crystal, symmetry, case, method, remark, result
In2AsP, "P-4m2, No. 115", n-type carriers, r2SCAN + spin-orbit coupling, "The undoped crystal's own electrons and holes change the coefficient by 10 μV/K or more up to 10¹⁸ per cm³ at 900 K, and the second set's often at heavier doping and lower temperature too. Those values hang on the gap, and on giving electrons and holes the same relaxation time. r2SCAN usually makes a gap too narrow. HSE06 gives these bands a gap of 0.81 eV", thermopower at 600 K for a doping level of 1e+18 cm⁻³ -210 uV/K; thermopower at 600 K for a doping level of 1e+19 cm⁻³ -81 uV/K
YOF, Pnma, electrons, HSE06 + spin-orbit coupling, -, thermopower at 600 K for a doping level of 1e+18 cm⁻³ -827 uV/K; thermopower at 600 K for a doping level of 1e+19 cm⁻³ -628 uV/K; thermopower at 600 K for a doping level of 1e+20 cm⁻³ -430 uV/K; thermopower at 600 K for a doping level of 1e+21 cm⁻³ -233 uV/K
BaSi2O2N2, "Pbcn, No. 60", n-type carriers, HSE06 + spin-orbit coupling, -, thermopower at 600 K for a doping level of 1e+18 cm⁻³ -589 uV/K; thermopower at 600 K for a doping level of 1e+19 cm⁻³ -391 uV/K; thermopower at 600 K for a doping level of 1e+20 cm⁻³ -195 uV/K; thermopower at 600 K for a doping level of 1e+21 cm⁻³ -37 uV/K
barium hafnium vanadium oxide BaHfV2O8, "P-3m1, No. 164", mobile holes (h⁺), HSE06 + spin-orbit coupling, -, thermopower at 600 K for a doping level of 1e+18 cm⁻³ 719 uV/K; thermopower at 600 K for a doping level of 1e+19 cm⁻³ 521 uV/K; thermopower at 600 K for a doping level of 1e+20 cm⁻³ 325 uV/K; thermopower at 600 K for a doping level of 1e+21 cm⁻³ 153 uV/K
Sr2(CN2)F2, "P-3m1, No. 164", n-type carriers, r2SCAN + spin-orbit coupling, -, thermopower at 600 K for a doping level of 1e+18 cm⁻³ -524 uV/K; thermopower at 600 K for a doping level of 1e+19 cm⁻³ -328 uV/K; thermopower at 600 K for a doping level of 1e+20 cm⁻³ -148 uV/K; thermopower at 600 K for a doping level of 1e+21 cm⁻³ -39 uV/K
intermetallic Hf2ZrNi4Bi4, "I-42m, No. 121", mobile holes (h⁺), r2SCAN + spin-orbit coupling, "The undoped crystal's own electrons and holes change the coefficient by 10 μV/K or more up to 10¹⁸ per cm³ at 600 K and up to 10²⁰ at 900 K, and the second set's often at heavier doping and lower temperature too. Those values, of which some even have their sign reversed, hang on the gap, and on giving electrons and holes the same relaxation time. HSE06 gives these bands a gap of 0.63 eV", thermopower at 600 K for a doping level of 1e+18 cm⁻³ 411 uV/K; thermopower at 600 K for a doping level of 1e+19 cm⁻³ 472 uV/K; thermopower at 600 K for a doping level of 1e+20 cm⁻³ 284 uV/K; thermopower at 600 K for a doping level of 1e+21 cm⁻³ 120 uV/K
alpha-PbF2, "Pnma, No. 62", mobile holes (h⁺), HSE06 + spin-orbit coupling, -, thermopower at 600 K for a doping level of 1e+18 cm⁻³ 742 uV/K; thermopower at 600 K for a doping level of 1e+19 cm⁻³ 544 uV/K; thermopower at 600 K for a doping level of 1e+20 cm⁻³ 349 uV/K; thermopower at 600 K for a doping level of 1e+21 cm⁻³ 174 uV/K
Rb3TlO3, P21/c, electrons, r2SCAN + spin-orbit coupling, -, thermopower at 600 K for a doping level of 1e+18 cm⁻³ -490 uV/K; thermopower at 600 K for a doping level of 1e+19 cm⁻³ -295 uV/K; thermopower at 600 K for a doping level of 1e+20 cm⁻³ -123 uV/K
Ag3SeO3F3, "R3, No. 146", n-type carriers, r2SCAN + spin-orbit coupling, "The undoped crystal's own electrons and holes change the coefficient by 10 μV/K or more up to 10¹⁹ per cm³ at 300 K, up to 10²⁰ at 600 K and up to 10²⁰ at 900 K, and the second set's often at heavier doping and lower temperature too. Those values hang on the overlap, and on giving electrons and holes the same relaxation time. r2SCAN can close a real gap. HSE06 gives these bands a gap of 0.95 eV", thermopower at 600 K for a doping level of 1e+18 cm⁻³ -57 uV/K; thermopower at 600 K for a doping level of 1e+19 cm⁻³ -58 uV/K; thermopower at 600 K for a doping level of 1e+20 cm⁻³ -61 uV/K
In2TeSe2, "C2/m, No. 12", n-type carriers, r2SCAN + spin-orbit coupling, "The undoped crystal's own electrons and holes change the coefficient by 10 μV/K or more up to 10¹⁹ per cm³ at 900 K, and the second set's often at heavier doping and lower temperature too. Those values hang on the gap, and on giving electrons and holes the same relaxation time. r2SCAN usually makes a gap too narrow. HSE06 gives these bands a gap of 0.91 eV", thermopower at 600 K for a doping level of 1e+18 cm⁻³ -549 uV/K; thermopower at 600 K for a doping level of 1e+19 cm⁻³ -364 uV/K; thermopower at 600 K for a doping level of 1e+20 cm⁻³ -198 uV/K; thermopower at 600 K for a doping level of 1e+21 cm⁻³ -75 uV/K
Sr2Bi2O2Te3, "C2/m, No. 12", n-type carriers, r2SCAN + spin-orbit coupling, "The undoped crystal's own electrons and holes change the coefficient by 10 μV/K or more up to 10¹⁸ per cm³ at 600 K and up to 10¹⁹ at 900 K, and the second set's often at heavier doping and lower temperature too. Those values, of which some even have their sign reversed, hang on the gap, and on giving electrons and holes the same relaxation time. r2SCAN usually makes a gap too narrow. HSE06 gives these bands a gap of 0.84 eV", thermopower at 600 K for a doping level of 1e+18 cm⁻³ -672 uV/K; thermopower at 600 K for a doping level of 1e+19 cm⁻³ -495 uV/K; thermopower at 600 K for a doping level of 1e+20 cm⁻³ -302 uV/K; thermopower at 600 K for a doping level of 1e+21 cm⁻³ -123 uV/K
cesium gold fluoride CsAuF6, "R-3, No. 148", n-type carriers, r2SCAN + spin-orbit coupling, "The electrons are so heavy that they may hop rather than move in bands, which the calculation assumes", thermopower at 600 K for a doping level of 1e+18 cm⁻³ -852 uV/K; thermopower at 600 K for a doping level of 1e+19 cm⁻³ -653 uV/K; thermopower at 600 K for a doping level of 1e+20 cm⁻³ -455 uV/K; thermopower at 600 K for a doping level of 1e+21 cm⁻³ -254 uV/K
Cu2InGaS4, I-4, electrons, r2SCAN + spin-orbit coupling, "The undoped crystal's own electrons and holes change the coefficient by 10 μV/K or more up to 10¹⁸ per cm³ at 900 K, and the second set's often at heavier doping and lower temperature too. Those values hang on the gap, and on giving electrons and holes the same relaxation time. r2SCAN usually makes a gap too narrow. HSE06 gives these bands a gap of 1.67 eV", thermopower at 600 K for a doping level of 1e+18 cm⁻³ -340 uV/K; thermopower at 600 K for a doping level of 1e+19 cm⁻³ -162 uV/K; thermopower at 600 K for a doping level of 1e+20 cm⁻³ -55 uV/K
Mg3HgTe4, P-43m, electrons, r2SCAN + spin-orbit coupling, -, thermopower at 600 K for a doping level of 1e+18 cm⁻³ -420 uV/K; thermopower at 600 K for a doping level of 1e+19 cm⁻³ -231 uV/K; thermopower at 600 K for a doping level of 1e+20 cm⁻³ -85 uV/K
TlHPO3, "P2_1/c, No. 14", mobile holes (h⁺), HSE06 + spin-orbit coupling, -, thermopower at 600 K for a doping level of 1e+18 cm⁻³ 700 uV/K; thermopower at 600 K for a doping level of 1e+19 cm⁻³ 501 uV/K; thermopower at 600 K for a doping level of 1e+20 cm⁻³ 304 uV/K; thermopower at 600 K for a doping level of 1e+21 cm⁻³ 118 uV/K
bismuth oxide Bi2O3, "Pbcn, No. 60", mobile holes (h⁺), r2SCAN + spin-orbit coupling, -, thermopower at 600 K for a doping level of 1e+18 cm⁻³ 718 uV/K; thermopower at 600 K for a doping level of 1e+19 cm⁻³ 520 uV/K; thermopower at 600 K for a doping level of 1e+20 cm⁻³ 322 uV/K; thermopower at 600 K for a doping level of 1e+21 cm⁻³ 134 uV/K
C8H10K4O13, "C2, No. 5", n-type carriers, HSE06 + spin-orbit coupling, "The electrons are so heavy that they may hop rather than move in bands, which the calculation assumes", thermopower at 600 K for a doping level of 1e+18 cm⁻³ -754 uV/K; thermopower at 600 K for a doping level of 1e+19 cm⁻³ -556 uV/K; thermopower at 600 K for a doping level of 1e+20 cm⁻³ -357 uV/K; thermopower at 600 K for a doping level of 1e+21 cm⁻³ -158 uV/K
Ba2ZrSnO6, Fm-3m, holes, r2SCAN + spin-orbit coupling, -, thermopower at 600 K for a doping level of 1e+18 cm⁻³ 810 uV/K; thermopower at 600 K for a doping level of 1e+19 cm⁻³ 612 uV/K; thermopower at 600 K for a doping level of 1e+20 cm⁻³ 414 uV/K; thermopower at 600 K for a doping level of 1e+21 cm⁻³ 217 uV/K
Cu2CrS4, I-42m, electrons, r2SCAN + spin-orbit coupling, "The undoped crystal's own electrons and holes change the coefficient by 10 μV/K or more up to 10²⁰ per cm³ at 600 K and up to 10²⁰ at 900 K, and the second set's often at heavier doping and lower temperature too. Those values, of which some even have their sign reversed, hang on the gap, and on giving electrons and holes the same relaxation time. r2SCAN usually makes a gap too narrow. HSE06 gives these bands a gap of 1.15 eV", thermopower at 600 K for a doping level of 1e+18 cm⁻³ 205 uV/K; thermopower at 600 K for a doping level of 1e+19 cm⁻³ -46 uV/K; thermopower at 600 K for a doping level of 1e+20 cm⁻³ -344 uV/K; thermopower at 600 K for a doping level of 1e+21 cm⁻³ -193 uV/K
strontium hafnium oxide SrHfO3, "R-3c, No. 167", n-type carriers, r2SCAN + spin-orbit coupling, -, thermopower at 600 K for a doping level of 1e+18 cm⁻³ -601 uV/K; thermopower at 600 K for a doping level of 1e+19 cm⁻³ -405 uV/K; thermopower at 600 K for a doping level of 1e+20 cm⁻³ -224 uV/K; thermopower at 600 K for a doping level of 1e+21 cm⁻³ -94 uV/K
LaAs2P, "Pm, No. 6", mobile holes (h⁺), HSE06 + spin-orbit coupling, -, thermopower at 600 K for a doping level of 1e+18 cm⁻³ 12 uV/K; thermopower at 600 K for a doping level of 1e+19 cm⁻³ 65 uV/K; thermopower at 600 K for a doping level of 1e+20 cm⁻³ 160 uV/K; thermopower at 600 K for a doping level of 1e+21 cm⁻³ 95 uV/K
ReO3-type UO3, -, mobile holes (h⁺), r2SCAN + spin-orbit coupling, "The undoped crystal's own electrons and holes change the coefficient by 10 μV/K or more up to 10¹⁸ per cm³ at 900 K, and the second set's often at heavier doping and lower temperature too. Those values hang on the gap, and on giving electrons and holes the same relaxation time. r2SCAN usually makes a gap too narrow. HSE06 gives these bands a gap of 2.39 eV", thermopower at 600 K for a doping level of 1e+18 cm⁻³ 611 uV/K; thermopower at 600 K for a doping level of 1e+19 cm⁻³ 413 uV/K; thermopower at 600 K for a doping level of 1e+20 cm⁻³ 222 uV/K; thermopower at 600 K for a doping level of 1e+21 cm⁻³ 74 uV/K
melilite-type Sr2MgSi2O7, -, mobile holes (h⁺), r2SCAN + spin-orbit coupling, -, thermopower at 600 K for a doping level of 1e+18 cm⁻³ 820 uV/K; thermopower at 600 K for a doping level of 1e+19 cm⁻³ 621 uV/K; thermopower at 600 K for a doping level of 1e+20 cm⁻³ 423 uV/K; thermopower at 600 K for a doping level of 1e+21 cm⁻³ 225 uV/K
TlBa2SbO6, "Fm-3m, No. 225", mobile holes (h⁺), r2SCAN + spin-orbit coupling, "The undoped crystal's own electrons and holes change the coefficient by 10 μV/K or more up to 10¹⁹ per cm³ at 300 K, up to 10²⁰ at 600 K and up to 10²¹ at 900 K, and the second set's often at heavier doping and lower temperature too. Those values, of which some even have their sign reversed, hang on the gap, and on giving electrons and holes the same relaxation time. r2SCAN usually makes a gap too narrow. HSE06 gives these bands a gap of 1.10 eV", thermopower at 600 K for a doping level of 1e+18 cm⁻³ -132 uV/K; thermopower at 600 K for a doping level of 1e+19 cm⁻³ -71 uV/K; thermopower at 600 K for a doping level of 1e+20 cm⁻³ 363 uV/K; thermopower at 600 K for a doping level of 1e+21 cm⁻³ 241 uV/K
Zn2GeO4, "R-3, No. 148", mobile holes (h⁺), HSE06 + spin-orbit coupling, -, thermopower at 600 K for a doping level of 1e+18 cm⁻³ 813 uV/K; thermopower at 600 K for a doping level of 1e+19 cm⁻³ 614 uV/K; thermopower at 600 K for a doping level of 1e+20 cm⁻³ 416 uV/K; thermopower at 600 K for a doping level of 1e+21 cm⁻³ 216 uV/K
SnB2S4, Cccm, holes, r2SCAN + spin-orbit coupling, -, thermopower at 600 K for a doping level of 1e+18 cm⁻³ 642 uV/K; thermopower at 600 K for a doping level of 1e+19 cm⁻³ 444 uV/K; thermopower at 600 K for a doping level of 1e+20 cm⁻³ 248 uV/K; thermopower at 600 K for a doping level of 1e+21 cm⁻³ 78 uV/K
NaNiIO6, "P312, No. 149", n-type carriers, HSE06 + spin-orbit coupling, -, thermopower at 600 K for a doping level of 1e+18 cm⁻³ -780 uV/K; thermopower at 600 K for a doping level of 1e+19 cm⁻³ -582 uV/K; thermopower at 600 K for a doping level of 1e+20 cm⁻³ -384 uV/K; thermopower at 600 K for a doping level of 1e+21 cm⁻³ -192 uV/K
ilmenite-type ZnGeO3, -, mobile holes (h⁺), HSE06 + spin-orbit coupling, -, thermopower at 600 K for a doping level of 1e+18 cm⁻³ 874 uV/K; thermopower at 600 K for a doping level of 1e+19 cm⁻³ 675 uV/K; thermopower at 600 K for a doping level of 1e+20 cm⁻³ 477 uV/K; thermopower at 600 K for a doping level of 1e+21 cm⁻³ 281 uV/K
Na2S·5H2O, "Cmcm, No. 63", mobile holes (h⁺), HSE06 + spin-orbit coupling, "The holes are so heavy that they may hop rather than move in bands, which the calculation assumes", thermopower at 600 K for a doping level of 1e+18 cm⁻³ 824 uV/K; thermopower at 600 K for a doping level of 1e+19 cm⁻³ 626 uV/K; thermopower at 600 K for a doping level of 1e+20 cm⁻³ 427 uV/K; thermopower at 600 K for a doping level of 1e+21 cm⁻³ 228 uV/K
yttrium bismuth tin oxide YBiSn2O7, "Imma, No. 74", n-type carriers, HSE06 + spin-orbit coupling, -, thermopower at 600 K for a doping level of 1e+18 cm⁻³ -540 uV/K; thermopower at 600 K for a doping level of 1e+19 cm⁻³ -345 uV/K; thermopower at 600 K for a doping level of 1e+20 cm⁻³ -171 uV/K; thermopower at 600 K for a doping level of 1e+21 cm⁻³ -71 uV/K
gallium tin telluride Ga2SnTe, "I-42d, No. 122", n-type carriers, HSE06 + spin-orbit coupling, -, thermopower at 600 K for a doping level of 1e+18 cm⁻³ -272 uV/K; thermopower at 600 K for a doping level of 1e+19 cm⁻³ -200 uV/K; thermopower at 600 K for a doping level of 1e+20 cm⁻³ -142 uV/K
chalcopyrite LiInTe2, -, mobile holes (h⁺), HSE06 + spin-orbit coupling, -, thermopower at 600 K for a doping level of 1e+18 cm⁻³ 585 uV/K; thermopower at 600 K for a doping level of 1e+19 cm⁻³ 389 uV/K; thermopower at 600 K for a doping level of 1e+20 cm⁻³ 205 uV/K; thermopower at 600 K for a doping level of 1e+21 cm⁻³ 73 uV/K